First-principles data

compound; space group; system; method; remark; result
adsorbed HCN on Ir(100); -; -; rev-vdW-DF2; this method missed its lab check on binding energies; "harmonic Gibbs free energy of adsorption at 10 Pa and 200 °C -1.01 eV; harmonic Gibbs free energy of adsorption at 10 Pa and 300 °C -0.75 eV; harmonic Gibbs free energy of adsorption at 10 Pa and 400 °C -0.49 eV"
bixbyite In₂O₃; Ia3̄; complex of a substitutional N impurity at the O site and a substitutional N impurity at the O site, charge +2, spin 1, about C2 symmetry, nucleus: In with 5 O at 2.11 to 2.20 Å and 1 N at 2.47 Å, 2.47 Å from the atom with the most spin, mean of 2 alike; PBEsol on HSE06 geometries; -; "indium-115 quadrupole coupling constant eQV_zz/h 230 MHz; spin-up minus spin-down electron count in the atom's Voronoi cell 0.033 electrons"
bare (110) surface of rutile TiO₂; -; "C atom (in C5H7O2; bonded to O and 2 C; one of 2 alike) of reacted acetylacetone (enol) (split into C5H7O2 (on Ti) and H (on O)), coverage 0.87 per nm²"; PBEsol ΔSCF on r²SCAN+rVV10 geometries; other products may be lower; BE(C 1s) relative to E_vac of the surface prior to adsorption (single-line experimental calibration) 292.79 eV
amorphous GaZnO_x (Ga/Zn = 2/1); -; O atom (bonded to 2 Ga and 1 Zn at 1.84 to 1.97 Å), defect-free, quenched sample 8; HSE06 on r²SCAN geometries; "such values missed their lab check; a learned potential made the glass"; ¹⁷O quadrupole coupling C_Q (eQV_zz/h) 5.34 MHz
amorphous mixed oxide of indium, gallium and zinc in the atomic proportions 1:1:4; -; "Zn atom (neighbours O at 1.87, 1.89 and 1.94 Å; nearest metal Ga at 2.65 Å; 2.23 Å from the defect) at an O vacancy (charge +2; the missing O was bonded to 1 In and 2 Zn; nearest metals Zn at 1.9 Å, Zn at 2.2 Å, Zn at 2.6 Å, In at 3.0 Å and In at 3.4 Å)"; r²SCAN; "such values missed their lab check; a learned potential made the glass"; "electric quadrupole interaction constant C_Q(⁶⁷Zn) 47.0 MHz; EFG asymmetry parameter η 0.57"
ZrCpCl3* + AlH₂* → ZrCpCl2* + AlH₂Cl* over the Al-terminated D0₂₃-ZrAl₃(110) slab; -; -; rev-vdW-DF2; "this method missed its lab check; the barrier may be too low, as DFT didn't follow the whole path"; activation energy relative to the separately adsorbed reactants 0.30 eV
gaseous CH3CHF; -; name: 1-fluoroethyl radical; G0W0@ωB97X-D3(BJ)//ωB97X-D3(BJ); not checked against measurements; "binding energy of occupied level 1, counted from the highest, with levels of like energy grouped 8.7 eV; binding energy of occupied level 2, counted from the highest, with levels of like energy grouped 13.4 eV; binding energy of occupied level 3, counted from the highest, with levels of like energy grouped 14.5 eV; binding energy of occupied level 4, counted from the highest, with levels of like energy grouped 14.6 eV; binding energy of occupied level 5, counted from the highest, with levels of like energy grouped 14.9 eV; binding energy of occupied level 6, counted from the highest, with levels of like energy grouped 15.9 eV"
monolayer α-In₂Se₃-type Ga₂Se₂Te whose planes run Se, Ga, Se, Ga, Te from the bottom; -; the polar form is the one with its fourfold metal below, uniform polarization reversal at fixed lattice, at the transition state; r²SCAN+rVV10; not checked against measurements; "minimum Ga–Se distance for 6-fold coordinated Ga 2.45 Å; largest Ga-Se separation within the 6-atom coordination shell of Ga 3.10 Å; Ga-Se distance for Ga with 4 neighbors 2.31 Å; minimum Ga–Te distance for 4-fold coordinated Ga 2.61 Å; largest Ga-Te separation within the 4-atom coordination shell of Ga 2.62 Å"
monoclinic ZrO2; P21/c; C on O's site, on the O site with 3 Zr neighbours at a mean 2.09 Å, net spin 1 μB at charge +3 and 2 μB at charge +2; HSE06; "it has rearranged away from the named sites; one charge is never the lowest (negative U); the spin is unsure; other motions may carry the capture; the carrier changes its orbital on the way; one vibration describes it poorly; the host also self-traps holes; from an extrapolated curve; such barriers missed their lab check, and real ones can be far lower"; E_b (Marcus), hole capture, q = +2 0.01 eV
amorphous mixed oxide of indium, gallium and zinc in the atomic proportions 4:1:1; -; "O atom (bonded to 2 In and 1 Zn; 3.60 Å from the defect) at interstitial H (charge -1; as H on metal; nearest metals Zn at 1.6 Å, In at 1.9 Å, Ga at 2.8 Å, In at 2.9 Å and Ga at 3.0 Å)"; HSE06 on r²SCAN geometries; "such values missed their lab check; a learned potential made the glass; usually not the lowest form at this charge; includes a lasting rearrangement of the glass"; ¹⁷O quadrupole coupling C_Q (eQV_zz/h) 5.90 MHz
a single Pd adatom on two layers of pseudomorphic Pd on Mo(110); -; -; transition-state theory on RPBE with r²SCAN+rVV10's prefactor; "not checked against measurements; the adatom is partly embedded, or the surface buckles under it; probably depends on the cell's size; the added element's arrangement is assumed"; "single-path hopping rate in the most favourable direction at 25 °C 580000 s⁻¹; single-path hopping rate in the most favourable direction at 100 °C 1.3e+07 s⁻¹; single-path hopping rate in the most favourable direction at 250 °C 4.3e+08 s⁻¹; single-path hopping rate in the most favourable direction at 400 °C 3.1e+09 s⁻¹"
amorphous mixed oxide of indium, gallium and zinc in the atomic proportions 2:1:3; -; "Zn atom (bonded to 4 O; 3.23 Å from the defect) at an O vacancy holding one H (charge -1; as H on metal; the missing O was bonded to 1 In and 2 Zn; nearest metals Zn at 1.2 Å, In at 1.8 Å, Zn at 2.0 Å, Zn at 3.2 Å and Zn at 3.3 Å)"; HSE06 on r²SCAN geometries; "such values missed their lab check; a learned potential made the glass; it may ionize in a larger cell; metals trap two of the electrons, and in HSE06 such forms are almost never as stable as charge +1; the sign means little, as η is near 1"; electric quadrupole interaction constant C_Q(⁶⁷Zn) 11.0 MHz
polar-face SiO₂/4H-SiC structure with one Si atom near the interface replaced by C; -; 5.2 Å into the amorphous SiO2 from interface 2, the C face, (000-1), of 4H-SiC against SiO2, at a site bonded to 4 O; r²SCAN; "one site in one model; the same calculation in HSE06 missed its lab check"; defect effective U parameter centered on charge state 0 5.12 eV
the reaction Ti(N(CH3)2)3(Cp)* → Ti(N(CH3)2)3* + (Cp)* on Si-terminated C54-TiSi2(111) precovered with 3.3 N(CH3)2 per nm²; -; 1.82 nm² cell; RPBE//rev-vdW-DF2; it binds differently on the clean surface; coverage-induced shift of the transition-state energy from its clean-surface value, both relative to the gas phase 2.51 eV
clean NiSi(010) surface (indexed in Pnma with b as the shortest axis); -; "surface Ni atom (bonded to 4 Si, and to Cl of the adsorbate; 0.2 Å above the adsorbate-free surface's top heavy atom) beside intact adsorbed SiMe2Cl2, coverage 0.89 per nm²"; r²SCAN ΔSCF on r²SCAN+rVV10 geometries; "its lab check passed, but had no case like this; the thin slab distorts; the surface is metastable, as it has a lower form; at best metastable, as a reacted form is lower"; "E_B(Ni 2p3/2) − E_B(substrate Ni 2p3/2) -0.87 eV; ΔBE_initial(Ni 2p3/2) vs. substrate peak -0.88 eV; Ni 2p3/2 final-state shift vs. the substrate line 0.01 eV"
Rh; Fm3̄m; substitutional-interstitial Ti-O pair (Ti on the Rh site), 108-site supercell, 4.18 Å apart, sharing 1 host neighbour, O beside 4 Rh; r²SCAN; -; minimum O-Rh distance 1.91 Å